DFT results

Q: What does PBE+D3(BJ) give for Bi₄S₃Te₃ in R3m (+1% equibiaxial strain in (0001)) (remark: doubtful: the gap is so narrow that the bands may be inverted)?
A: The electron band mass is 0.29 m_e.

Task: estimate the GGA-PBE result for Mg₆SeTe₅ in P-3m1.
Answer: electron band mass 0.21 m_e

Task: estimate the r2SCAN meta-GGA result for LuGa₂AlO₆ in R3.
Answer: electron band mass 0.34 m_e

Q: What does GGA-PBEsol give for BaZnF₄ (barium zinc fluoride) in Cmc2₁?
A: The electron band mass is 0.52 m_e.

Q: What does MS2 give for a sheet of SnSSe (+2.25% uniaxial strain in its plane, at right angles to a shortest lattice vector, other dimensions held)?
A: The electron band mass is 0.37 m_e.

Task: estimate the GGA-PBE result for Lu2Ge2O5 in P-3m1.
Answer: electron band mass 0.41 m_e

Task: estimate the GGA-PBE result for Mg₃Zn₂CdS₃Se₃ in P31m (+1.2% uniaxial strain parallel to [0001]).
Answer: electron band mass 0.15 m_e

Task: estimate the rev-vdW-DF2 result for WMo₃Te₈ in P-6m2 (+3% uniaxial strain parallel to [0001]).
Answer: electron band mass 0.51 m_e

Task: estimate the GGA-PBE result for NaLaO₂ (sodium lanthanum oxide) in R-3m.
Answer: electron band mass 0.43 m_e

Q: What does r2SCAN meta-GGA give for Zn₂NiO₃ in P-3m1?
A: The electron band mass is 0.25 m_e.

Q: What does PBE+D3(BJ) give for Sn₂SSe₃ in P-3m1 (+1.5% equibiaxial strain in (0001))?
A: The electron band mass is 0.29 m_e.

Q: What does r2SCAN meta-GGA give for an atomically thin sheet of HSnPO₃ (in-plane uniaxial ε = +2.25%, ⊥ shortest lattice translation)?
A: The electron band mass is 1.67 m_e.

Task: estimate the GGA-PBEsol result for LiBiO3 in R-3c.
Answer: electron band mass 0.54 m_e

Task: estimate the PBE+D3(BJ) result for Zn₄Sn₂SiGeO₁₂ in R3 (at 10 GPa).
Answer: electron band mass 0.23 m_e

Q: What does GGA-PBEsol give for In₃AlB₂N₆ in Cm (at 2.5 GPa)?
A: The electron band mass is 0.22 m_e.

Task: estimate the GGA-PBE result for calcite-type magnesium carbonate.
Answer: electron band mass 1.17 m_e

Task: estimate the GGA-PBEsol result for LaSbAl₂O₆ in R32.
Answer: electron band mass 0.29 m_e

Q: What does r2SCAN meta-GGA give for ScGa₂AlN₄ in P3m1 (+3.6% equibiaxial strain in (0001))?
A: The electron band mass is 0.22 m_e.

Q: What does GGA-PBE give for Al₂TeO₆ in P4₂/mnm?
A: The electron band mass is 0.38 m_e.

Task: estimate the mBJ result for Os₄GeSi₃ in R3 (-3% equibiaxial strain in (11-20)) (remark: doubtful).
Answer: electron band mass 0.89 m_e

Q: What does GGA-PBEsol give for Sc₄InN₅ in R-3m (under +2.25% shear between [0001] and [1-100]) (remark: doubtful)?
A: The electron band mass is 0.38 m_e.

Q: What does r2SCAN+rVV10 give for SnI₂ (stannous iodide) in Pnma?
A: The electron band mass is 0.51 m_e.

Task: estimate the vdW-DF result for BVO₄ in I-4 (ε = +1.6% along [110], all other strain components zero) (remark: doubtful).
Answer: electron band mass 2.91 m_e

Task: estimate the PW91 result for GaAl₃N₄ in P3m1.
Answer: electron band mass 0.27 m_e

Q: What does GGA-PBEsol give for a sheet of HfZrN2Br2?
A: The electron band mass is 0.61 m_e.

Task: estimate the GGA-PBEsol result for Ge₂SiN₄ in Cc.
Answer: electron band mass 0.30 m_e

Task: estimate the GGA-PBE result for SrBiCuO₃ in Cmcm.
Answer: electron band mass 0.44 m_e

Q: What does DFT-LDA give for Mg2Hg3Te5 in Imm2 (+2.25% shear strain between [100] and [010]) (remark: doubtful: the gap is so narrow that the bands may be inverted)?
A: The electron band mass is 0.03 m_e.

Q: What does GGA-PBEsol give for Cd₄TeSeS₂ in Cm?
A: The electron band mass is 0.07 m_e.

Task: estimate the GLLB-SC result for GaAl2N2P in P21 (+2% uniaxial strain along [100]).
Answer: electron band mass 0.26 m_e

Task: estimate the DFT-LDA result for BaSrTi₂O₆ (BST 50/50) in Amm2.
Answer: electron band mass 0.60 m_e

Q: What does PBE+D3(BJ) give for Na₂Cd₃Te₄ in P-43m?
A: The electron band mass is 0.11 m_e.